Simulation summary

Task: estimate the r²SCAN result for a Zn atom (bonded to 4 O; 3.66 Å from the defect) (the higher in coupling of 2 such) at an O vacancy holding one H (charge -1; as H on metal; the missing O was bonded to 1 In and 2 Zn; nearest metals Zn at 1.7 Å, Zn at 1.9 Å, In at 2.1 Å, Zn at 3.3 Å and Zn at 3.5 Å) in amorphous In-Zn oxide (In:Zn = 1:1) (remark: such values missed their lab check; a learned potential made the glass; it may ionize in a larger cell; metals trap two of the electrons, and in HSE06 such forms are almost never as stable as charge +1).
Answer: C_Q (e²qQ/h) of ⁶⁷Zn -14.4 MHz and ηQ 0.32

Q: What does RPBE on r²SCAN geometries give for an extra K atom in amorphous W64B20N16 (relaxed from the largest voids, mean over sites) (remark: not checked against measurements; a learned potential made the glass)?
A: The solution energy relative to bulk K is 4.72 eV.

Task: estimate the r²SCAN result for a Ga atom (bonded to 4 O at 1.83 to 1.95 Å) in a-Ga2O3 (defect-free, quenched sample 5) (remark: such values missed their lab check; a learned potential made the glass).
Answer: C_Q(⁷¹Ga) 19.3 MHz and ηQ 0.33

Q: What does RPBE give for W diffusion along the coincidence interface of Ru(0001) with N-terminated wurtzite AlN(000-1) (matched at 4:3 surface cells, rotated by 30°, AlN strained by 0.5% and 0.5%) (remark: the same calculation in r2SCAN missed its lab check; an idealized interface)?
A: The activation enthalpy of diffusion in the [2-1-10] direction, including any defect formation enthalpy is 2.90 eV, the activation enthalpy of diffusion in the [01-10] direction, including any defect formation enthalpy is 2.90 eV, the minimum activation energy over directions, referenced to bulk diffusion is -2.01 eV and the activation energy of the triple product sδD_gb minus that of bulk diffusion (easiest direction) is -2.35 eV.

Task: estimate the HSE06 on r²SCAN geometries result for a Zn atom (bonded to 4 O; 3.82 Å from the defect) at an O vacancy (charge 0; the missing O was bonded to 4 Zn; nearest metals Zn at 1.6 Å, Zn at 1.8 Å, Zn at 1.8 Å, Zn at 2.2 Å and Zn at 2.7 Å) in amorphous InZnO_x (In/Zn = 1/5) (remark: such values missed their lab check; a learned potential made the glass; it may ionize in a larger cell; the sign means little, as η is near 1).
Answer: C_Q (e²qQ/h) of ⁶⁷Zn -23.7 MHz

Task: estimate the HISS result for oxygen vacancy in amorphous indium–lanthanum oxide (In:La atomic ratio 5:1) (mean over sites, Fermi level at the conduction band minimum, against ½O2) (remark: a learned potential made the glass; not checked against measurements).
Answer: ΔEf (charge +2) 3.87 eV

Task: estimate the r²SCAN result for a Si_{P} center in zincblende gallium(III) phosphide (charge -1, atom: Si with 4 Ga at 2.35 Å, part of the defect).
Answer: net Bader charge on Si in the ground state -0.08 e

Task: estimate the GGA-PBEsol result for charge-compensated Er-doped tetragonal ZrO2 (P42/nmc) with Er on 6.25% of cation sites and vacancies on 1.56% of O sites (clamped to the polar phase's (001) plane at 0% biaxial strain, in its own lowest orientation, one quasi-random Zr30Er2O63 cell) (remark: the same calculation in r2SCAN+rVV10 missed its lab check).
Answer: total energy difference with respect to the Pca2_1 ferroelectric film 10.3 meV per formula unit

Task: estimate the PBEsol on HSE06 geometries result for a Se_{O} center in m-zirconium oxide (charge +3, spin 1/2, on the O site with 3 Zr at a mean 2.09 Å, about C1 symmetry, nucleus: Zr with 6 O at 2.03 to 2.33 Å and 1 Se at 2.98 Å, 2.98 Å from the atom with the most spin) (remark: this charge is never the stable one; the isotropic part is numerically unsure by about 3 MHz; the isotropic part lacks core polarization).
Answer: ⁹¹Zr Fermi contact term A_iso -8.05 MHz

Task: estimate the r²SCAN+rVV10//rev-vdW-DF2 result for Ru(acac)3* → Ru(acac)2* + acac* on Al-precovered Ru(0001) (13.2 Al/nm²) (1.59 nm² cell, acac: acetylacetonate) (remark: the same calculation in rev-vdW-DF2 missed its lab check on clean surfaces' barriers; the surface itself rearranges; the search may have missed a lower arrangement of the layer; DFT didn't follow the whole path; the clean surface's value is doubtful).
Answer: transition-state energy relative to that on the clean surface, both referenced to the gas phase 0.94 eV

Q: What does PBEsol on HSE06 geometries give for a Bi_{Si} center in α-quartz silicon dioxide (charge 0, spin 1/2, about C1 symmetry, nucleus: O with 1 Si at 1.60 Å and 1 Bi at 2.02 Å, 3.15 Å from the atom with the most spin)?
A: The ¹⁷O Fermi contact term is -50.7 MHz, the anisotropic ¹⁷O hyperfine coupling constant b (A∥ = a + 2b) is -11.4 MHz, the CQ(¹⁷O) is -5.83 MHz and the integrated spin magnetization in the atom's Voronoi volume is 0.069 electrons.

Q: What does r²SCAN+rVV10 on rev-vdW-DF2 geometries give for an ordered monolayer of the phosphonic acid C7H9O3P (R-PO(OH)2 → RPO3H* + ½ H2, R = benzyl) on bare Pt(111) (remark: not checked against measurements; a small difference, which magnifies errors; at one density or more, includes a rearrangement of the surface)?
A: The ΔE_rxn per additional molecule for a coverage change from 3.75 to 4.28 nm⁻² (exothermic if negative) is -0.3 eV.

Task: estimate the r²SCAN result for an O atom (bonded to 3 In and 1 Zn; 3.36 Å from the defect) at an O vacancy (charge +2; the missing O was bonded to 3 In; nearest metals In at 1.9 Å, In at 2.0 Å, In at 2.2 Å, In at 3.7 Å and In at 3.9 Å) in amorphous InZnO_x (In/Zn = 5/1) (remark: not checked against measurements; a learned potential made the glass; without the cell's charged background, about 0.2 eV higher per unit of positive charge; with the core hole its sign may differ).
Answer: initial-state chemical shift of the O 1s binding energy from its mean in the defect-free film 0.69 eV and defect-induced initial-state shift in the O 1s binding energy of the same atom 0.00 eV

Task: estimate the r²SCAN+rVV10 result for a surface Al atom (bonded to 9 Al, and to Cl of the adsorbate; 0.2 Å above the adsorbate-free surface's top heavy atom) beside reacted SiHCl3 (split into Cl2HSi (on Al) and Cl (on Al)) on clean Al(111) (coverage 0.91 per nm²) (remark: other products may be lower).
Answer: Al-Al bond length (min) 2.78 angstrom, longest Al–Al bond 2.94 angstrom and distance from surface Al to the bonded Cl atom of the adsorbate 2.60 angstrom

Q: What does PBEsol (partly with r²SCAN force constants) + T-matrix and Boltzmann transport give for a Ti_{Zn} center in indium gallium zinc oxide (ZnInGaO4) (No. 160) (ordered model, charge +2, no free-carrier scattering, 1e20 defects/cm³) (remark: the same calculation in r2SCAN missed its lab check on dopants that give free carriers; the real, disordered material conducts heat much less well)?
A: The average phonon-defect scattering rate at 1.5 THz due to the mass difference only is 0.042 ns⁻¹.

Q: What does TASK on r²SCAN geometries give for MgZnO2 (Pmc21) with Nb on 12.5% of the Mg sites (2.6×10²¹ cm⁻³) (ordered alloy, periodic array of neutral dopants, at the undoped r2SCAN lattice, no spin-orbit coupling) (remark: the same calculation in HSE06 missed its lab check)?
A: The EF − EV is 5.126 eV, the blue shift of the absorption edge is 1.361 eV, the electron optical mass is 0.613 m0 and the unscreened Drude plasma energy is 2.44 eV.

Q: What does r²SCAN give for Cl bound to the Mo vacancy in dimolybdenum carbide (Mo2C) (No. 60) (remark: not checked against measurements; the lowest interstitial has a host atom off its site, which may take a high barrier to reach; in the undisturbed crystal it would dissolve less, bind to vacancies more strongly and perhaps move faster)?
A: The log10 of the vacancy concentration per host atom required to trap 50% of the Cl at 100 °C is -54.3, the log10 of the vacancy concentration per host atom required to trap 50% of the Cl at 400 °C is -30.2 and the log10 of the vacancy concentration per host atom required to trap 50% of the Cl at 800 °C is -19.1.

Task: estimate the r²SCAN+rVV10 on r²SCAN geometries result for a single interstitial Ge atom in a-Si2N2O (charge +1, Fermi level at mid-gap, mean over cells' lowest sites) (remark: not checked against measurements; a learned potential made the glass; the guest binds to a flaw of the glass in some cells).
Answer: solution energy relative to bulk Ge 2.44 eV and formation energy with μ_Ge set to the energy of an isolated Ge atom -1.62 eV

Q: What does DD-PBE0 on HSE06 geometries give for Mn on Ga's site next to Sc on Ga's site in wurtzite GaN (P63mc) (charge -1, spin 5/2, about Cs symmetry, nucleus: N with 3 Ga at 1.90 to 1.91 Å and 1 Mn at 2.07 Å, 2.07 Å from the atom with the most spin)?
A: The a_iso(¹⁴N) is 1.33 MHz, the nitrogen-14 anisotropic hyperfine parameter (A∥ − a)/2 is 0.33 MHz, the CQ(¹⁴N) is -1.49 MHz and the integrated spin magnetization in the atom's Voronoi volume is 0.068 electrons.

Task: estimate the r²SCAN+rVV10 result for a freestanding (111)-oriented HfO2 thin film 10 cation layers thick, cut from the ferroelectric orthorhombic Pca2_1 phase (polar axis c, with 1 × (F⁻ added on the positive face and O replaced by F on the negative face) per 45 Å² cell) (remark: not checked against measurements).
Answer: average metal–oxygen bond distance for O bonded to 4 cations at the negatively poled surface 2.17 angstrom and average Bader charge of 4-fold cation-coordinated oxygen at the negatively polarized surface -1.33 e

Q: What does r²SCAN give for Mg on Si's site in zinc-blende GeSi (F-43m) (ordered model, neutral, 2 unpaired electrons) (remark: rough, as its electronic state depends on the k-points; sensitive to a small gap between the defect's levels)?
A: The radial force constant of the shortest Mg–Ge pair is 6.4 eV/Å² and the Mg–Ge stretching force constant for the 2nd to 4th nearest Ge atoms is 3.8 eV/Å².

Q: What does RPBE-D3(0) on r²SCAN+rVV10 geometries give for one O atom on free-standing graphene with a four-atom hole (one C and its three neighbours) whose 6 rim atoms each carry one H (remark: r2SCAN+rVV10 missed the one such barrier measured; partly strain, at r2SCAN+rVV10's lattice constant)?
A: The energy at the permeation saddle point (free-atom limit taken as zero) is -1.98 eV, the transition-state energy for passing through the sheet, relative to ½ O2 is 0.91 eV and the energy relative to an adatom on the pristine sheet, at the transition state for passing through is -0.16 eV.

Q: What does r²SCAN+rVV10 give for the reaction W-O + HCl → W-Cl + H-O of one molecule with one W-O bond in WO3 (amorphous) (at one 1.69 Å bond picked as typical, with the attacked W bonded to 5 O, and the leaving O to 1 W, at the transition state) (remark: a learned potential made the glass; its cells are open ones, with large voids; the attacked bond doesn't fully break)?
A: The atoms-in-molecules (AIM) charge on the W undergoing attack is 3.00 e, the Bader charge on the leaving O atom is -0.91 e, the Bader effective charge of the Cl atom originating from the molecule is -0.51 e and the q_Bader(transferred H) is 0.49 e.

Task: estimate the RPBE//r²SCAN+rVV10 result for the reaction GeH3* → GeH2* + H* (decomposition of an adsorbed fragment; the group's H moves to a surface Ge atom that is two bonds from its site, and its Ge atom bonds to a surface Ge atom that is two bonds from its site) at the two atoms of one dimer (Ge-GeH3 and Ge-H) on otherwise clean Ge(001)-2x1 strained in plane by −3.0% (2.41 nm² cell) (remark: not checked against measurements; a state with two lone dangling bonds may have a lower, spin-polarized form).
Answer: reaction energy (negative = exothermic) 0.35 eV